DFT results

Within WC, the (101) surface of Pd5Ni (P4/mmm) (10.6 Å film) is found to have a work function Φ of 4.8 eV.